Simulation summary

With r²SCAN, we obtain for ZnO (P63mc) at a doping level of 1.2×10²¹ cm⁻³ (2.78% substitution of Zn by Sb) (periodic array of neutral dopants, at the undoped r2SCAN lattice, a competing form, site symmetry 1) (remark: not checked against measurements) an energy relative to the preferred form with site symmetry 3m of 0.01 eV, a mean nearest-neighbor distance of Sb of 2.116 Å, a shortest nearest-neighbor distance of Sb of 2.047 Å, a longest nearest-neighbor distance of Sb of 2.177 Å and a displacement of Sb from the lattice site of 0.31 Å.
Calculations on 4H-SiC (P63mc) with Ge on 6.25% of the C sites (3.0×10²¹ cm⁻³) (periodic array of neutral dopants, site beside 4 Si (hexagonal), at the undoped r2SCAN lattice, a competing form, moved to the site beside 4 Si (quasi-cubic), site symmetry 3m) with r²SCAN (remark: not checked against measurements) yield an energy relative to the preferred form with site symmetry 3m of 0.04 eV, a mean nearest-neighbor distance of Ge of 2.116 Å, a shortest nearest-neighbor distance of Ge of 2.110 Å, a longest nearest-neighbor distance of Ge of 2.133 Å and a displacement of Ge from the lattice site of 0.08 Å.
With r²SCAN, we obtain for heavily aluminum-doped 4H-SiC (P6_3mc) with 1.56% carbon-site substitution (7.6×10²⁰ cm⁻³) (periodic array of neutral dopants, site beside 4 Si (hexagonal), at the undoped r2SCAN lattice, a competing form, moved to the site beside 4 Si (quasi-cubic), site symmetry 3m) (remark: not checked against measurements) an energy relative to the preferred form with site symmetry 3m of 0.00 eV, a mean nearest-neighbor distance of Al of 2.200 Å, a shortest nearest-neighbor distance of Al of 2.173 Å, a longest nearest-neighbor distance of Al of 2.209 Å, a displacement of Al from the lattice site of 0.05 Å and a magnetic moment per dopant of 1 μB.
With r²SCAN, we obtain for 3C-SiC (F-43m) with N on 3.12% of the Si sites (1.5×10²¹ cm⁻³) (periodic array of neutral dopants, at the undoped r2SCAN lattice, a competing form, site symmetry -43m) (remark: not checked against measurements) an energy relative to the preferred form with site symmetry 3m of 0.41 eV, a mean nearest-neighbor distance of N of 1.747 Å and a displacement of N from the lattice site of 0.00 Å.
With r²SCAN, we obtain for Sn-doped 4H-SiC (P6₃mc, 1.3×10²¹ cm⁻³, 2.78% of C sites substituted) (periodic array of neutral dopants, site beside 4 Si (hexagonal), at the undoped r2SCAN lattice, a competing form, moved to the site beside 4 Si (quasi-cubic), site symmetry 3m) (remark: not checked against measurements) an energy relative to the preferred form with site symmetry 3m of 0.01 eV, a mean nearest-neighbor distance of Sn of 2.264 Å, a shortest nearest-neighbor distance of Sn of 2.263 Å, a longest nearest-neighbor distance of Sn of 2.267 Å and a displacement of Sn from the lattice site of 0.06 Å.
With r²SCAN, we obtain for As-doped 4H-SiC (P6₃mc, 1.0×10²¹ cm⁻³, 2.08% of C sites substituted) (periodic array of neutral dopants, site beside 4 Si (hexagonal), at the undoped r2SCAN lattice, a competing form, moved to the site beside 4 Si (quasi-cubic), site symmetry 3m) (remark: not checked against measurements) an energy relative to the preferred form with site symmetry 3m of 0.04 eV, a mean nearest-neighbor distance of As of 2.202 Å, a shortest nearest-neighbor distance of As of 2.200 Å, a longest nearest-neighbor distance of As of 2.202 Å and a displacement of As from the lattice site of 0.02 Å.
With r²SCAN, we obtain for InP (space group F-43m) doped with 7.3×10²⁰ cm⁻³ C occupying 3.7% of the In sublattice (periodic array of neutral dopants, at the undoped r2SCAN+rVV10 lattice, a competing form, site symmetry -43m) (remark: not checked against measurements) an energy relative to the preferred form with site symmetry 3m of 0.14 eV, a mean nearest-neighbor distance of C of 2.035 Å and a displacement of C from the lattice site of 0.00 Å.
Calculations on heavily tin-doped 4H-SiC (P6_3mc) with 1.56% carbon-site substitution (7.6×10²⁰ cm⁻³) (periodic array of neutral dopants, site beside 4 Si (hexagonal), at the undoped r2SCAN lattice, a competing form, moved to the site beside 4 Si (quasi-cubic), site symmetry 3m) with r²SCAN (remark: not checked against measurements) yield an energy relative to the preferred form with site symmetry 3m of 0.03 eV, a mean nearest-neighbor distance of Sn of 2.275 Å, a shortest nearest-neighbor distance of Sn of 2.272 Å, a longest nearest-neighbor distance of Sn of 2.276 Å and a displacement of Sn from the lattice site of 0.04 Å.
With r²SCAN, we obtain for InGaZnO4 (R3m) with S on 6.25% of the O sites (3.1×10²¹ cm⁻³) (crystal with Ga and Zn in separate layers, periodic array of neutral dopants, site beside 1 Ga and 3 Zn, at the undoped r2SCAN lattice, a competing form, moved to the site beside 1 Zn and 3 In, site symmetry 3m) (remark: not checked against measurements) an energy relative to the preferred form with site symmetry 3m of 0.12 eV, a mean nearest-neighbor distance of S of 2.358 Å, a shortest nearest-neighbor distance of S of 2.153 Å, a longest nearest-neighbor distance of S of 2.426 Å and a displacement of S from the lattice site of 0.23 Å.
With r²SCAN, we obtain for Al-doped 4H-SiC (P6₃mc, 1.0×10²¹ cm⁻³, 2.08% of Si sites substituted) (periodic array of neutral dopants, site beside 4 C (hexagonal), at the undoped r2SCAN lattice, a competing form, moved to the site beside 4 C (quasi-cubic), site symmetry 3m) (remark: not checked against measurements) an energy relative to the preferred form with site symmetry 3m of 0.01 eV, a mean nearest-neighbor distance of Al of 1.975 Å, a shortest nearest-neighbor distance of Al of 1.974 Å, a longest nearest-neighbor distance of Al of 1.979 Å and a displacement of Al from the lattice site of 0.01 Å.